First-principles data

crystal	space group	method	remark	result
cubic Fe3H22Mg4Yb4	P-43m, No. 215	r2SCAN meta-GGA	has imaginary modes; may be too low, without LO-TO splitting	highest phonon frequency 1888 cm-1
luzonite-type In3GaAs4	P-43m	r2SCAN+rVV10	may be too low, without LO-TO splitting	highest phonon frequency 250 cm-1
tetragonal Cu2GaMnTe4	I-42m, No. 121	r2SCAN+rVV10	-	highest phonon frequency 215 cm-1; mean phonon frequency 130 cm-1; Debye temperature of the mean phonon frequency 250 K; widest phonon gap 13 cm-1; zero point energy 24.2 meV/atom; isochoric specific heat at 298 K 0.252 J/(g K)
A-site-ordered perovskite Cu3O12Sn4Sr	-	r2SCAN meta-GGA	-	highest phonon frequency 697 cm-1; highest longitudinal phonon frequency at gamma 692 cm-1; mean phonon frequency 349 cm-1; Debye temperature of the mean phonon frequency 670 K; widest phonon gap 30 cm-1; zero point energy 64.9 meV/atom
rhombohedral In2S3	R-3, No. 148	r2SCAN meta-GGA	-	highest phonon frequency 341 cm-1; highest longitudinal phonon frequency at gamma 339 cm-1; mean phonon frequency 184 cm-1; Debye temperature of the mean phonon frequency 354 K; widest phonon gap 0 cm-1; zero point energy 34.3 meV/atom
double perovskite Ba2O6SbY	-	r2SCAN meta-GGA	-	highest phonon frequency 760 cm-1; mean phonon frequency 296 cm-1; Debye temperature of the mean phonon frequency 567 K; widest phonon gap 108 cm-1; zero point energy 55.0 meV/atom; isochoric specific heat at 298 K 0.351 J/(g K)
SrNbF6	R-3m	r2SCAN meta-GGA	-	highest phonon frequency 631 cm-1; mean phonon frequency 224 cm-1; Debye temperature of the mean phonon frequency 429 K; widest phonon gap 20 cm-1; zero point energy 41.6 meV/atom; isochoric specific heat at 298 K 0.595 J/(g K)
monoclinic F7PaTl2	C2/c, No. 15	r2SCAN meta-GGA	-	highest phonon frequency 536 cm-1